Calculated properties

## acetone adsorbed on amorphous SiO2 with 2.1 OSiMe3 and 2.1 OH per nm², molecularly adsorbed at 0.69 per nm²
r²SCAN+rVV10 results
remark: distant slab atoms move, so it may depend on the cell's size; one small patch, and a learned potential made the glass; the surface is metastable, as it has a lower form; at best metastable, as a reacted form is lower in r2SCAN+rVV10
adsorption-induced deformation energy of the surface: 0.23 eV
adsorbate deformation energy: 0.03 eV
interaction energy of adsorbate and substrate frozen in their adsorbed geometries: -0.97 eV
nonlocal dispersion component of E_ads: -0.30 eV

## MoCl5 adsorbed on the clean W(110) surface, molecularly adsorbed at 0.88 per nm²
r²SCAN+rVV10 results
remark: at best metastable, as a reacted form is lower in r2SCAN+rVV10
adsorption-induced deformation energy of the surface: 0.39 eV
adsorbate deformation energy: 2.96 eV
interaction energy of adsorbate and substrate frozen in their adsorbed geometries: -9.91 eV
nonlocal dispersion component of E_ads: -0.92 eV
ΔZPVE upon adsorption: 0.01 eV
highest harmonic wavenumber of the adsorbate: 331 cm-1

## SiH4 adsorbed on hydroxylated α-Al2O3(0001), with 5.1 terminal OH and 5.1 bridging OH per nm², molecularly adsorbed at 0.73 per nm²
r²SCAN+rVV10 results
adsorption-induced deformation energy of the surface: 0.03 eV
adsorbate deformation energy: 0.00 eV
interaction energy of adsorbate and substrate frozen in their adsorbed geometries: -0.32 eV
nonlocal dispersion component of E_ads: -0.16 eV
ΔZPVE upon adsorption: 0.06 eV
highest harmonic wavenumber of the adsorbate: 2242 cm-1

## HCOOH adsorbed on H-terminated Si(111), with one H on each top Si atom, molecularly adsorbed at 0.87 per nm²
r²SCAN+rVV10 results
adsorption-induced deformation energy of the surface: 0.01 eV
adsorbate deformation energy: 0.00 eV
interaction energy of adsorbate and substrate frozen in their adsorbed geometries: -0.20 eV
nonlocal dispersion component of E_ads: -0.12 eV
ΔZPVE upon adsorption: 0.01 eV
highest harmonic wavenumber of the adsorbate: 3663 cm-1

## Cl2 adsorbed on Ge(100)-(2×1), with one Cl on each dimer atom, coverage 0.78 per nm², intact
r²SCAN+rVV10 results
remark: at best metastable, as a reacted form is lower in r2SCAN+rVV10
adsorption-induced deformation energy of the surface: 0.01 eV
adsorbate deformation energy: 0.00 eV
interaction energy of adsorbate and substrate frozen in their adsorbed geometries: -0.20 eV
nonlocal dispersion component of E_ads: -0.12 eV
ΔZPVE upon adsorption: 0.01 eV
highest harmonic wavenumber of the adsorbate: 532 cm-1

## SiH3(NiPr2) adsorbate on a clean AlN(10-10) substrate, molecularly adsorbed at 1.08 per nm²
r²SCAN+rVV10 results
remark: at best metastable, as a reacted form is lower in r2SCAN+rVV10
adsorption-induced deformation energy of the surface: 0.30 eV
adsorbate deformation energy: 0.65 eV
interaction energy of adsorbate and substrate frozen in their adsorbed geometries: -2.57 eV
nonlocal dispersion component of E_ads: -0.66 eV

## aniline adsorbed on bare cubic TaN(100), distorted, coverage 0.65 per nm², intact
r²SCAN+rVV10 results
remark: the thin slab distorts; the surface is metastable, as it has a lower form
adsorption-induced deformation energy of the surface: 0.88 eV
adsorbate deformation energy: 2.42 eV
interaction energy of adsorbate and substrate frozen in their adsorbed geometries: -5.64 eV
nonlocal dispersion component of E_ads: -0.73 eV

## BH3 adsorbed on bare anatase TiO2(101), coverage 0.86 per nm², intact
r²SCAN+rVV10 results
adsorption-induced deformation energy of the surface: 0.42 eV
adsorbate deformation energy: 1.12 eV
interaction energy of adsorbate and substrate frozen in their adsorbed geometries: -3.12 eV
nonlocal dispersion component of E_ads: -0.14 eV
ΔZPVE upon adsorption: 0.15 eV
highest harmonic wavenumber of the adsorbate: 2556 cm-1

## N,N'-dimethyl-2,4-pentanediimine (enamine) adsorbed on bare Cu(111), molecularly adsorbed at 1.14 per nm²
r²SCAN+rVV10 results
adsorption-induced deformation energy of the surface: 0.14 eV
adsorbate deformation energy: 0.35 eV
interaction energy of adsorbate and substrate frozen in their adsorbed geometries: -1.95 eV
nonlocal dispersion component of E_ads: -0.82 eV

## BCl3 adsorbate on a clean TiN(100) substrate, molecularly adsorbed at 0.86 per nm²
r²SCAN+rVV10 results
adsorption-induced deformation energy of the surface: 0.68 eV
adsorbate deformation energy: 2.79 eV
interaction energy of adsorbate and substrate frozen in their adsorbed geometries: -5.90 eV
nonlocal dispersion component of E_ads: -0.46 eV
ΔZPVE upon adsorption: 0.02 eV
highest harmonic wavenumber of the adsorbate: 981 cm-1

## H2S on OH/H-terminated GaN(10-10), one OH per top Ga and one H per top N, molecularly adsorbed at 1.01 per nm²
r²SCAN+rVV10 results
adsorption-induced deformation energy of the surface: 0.10 eV
adsorbate deformation energy: 0.01 eV
interaction energy of adsorbate and substrate frozen in their adsorbed geometries: -0.55 eV
nonlocal dispersion component of E_ads: -0.16 eV
ΔZPVE upon adsorption: 0.07 eV
highest harmonic wavenumber of the adsorbate: 2563 cm-1

## adsorbed ZrCl4 on a bare β-Si3N4 (0001) surface, molecularly adsorbed at 0.67 per nm²
r²SCAN+rVV10 results
remark: the surface is metastable, as it has a lower form
adsorption-induced deformation energy of the surface: 3.09 eV
adsorbate deformation energy: 4.51 eV
interaction energy of adsorbate and substrate frozen in their adsorbed geometries: -13.48 eV
nonlocal dispersion component of E_ads: -0.65 eV
ΔZPVE upon adsorption: 0.07 eV
highest harmonic wavenumber of the adsorbate: 538 cm-1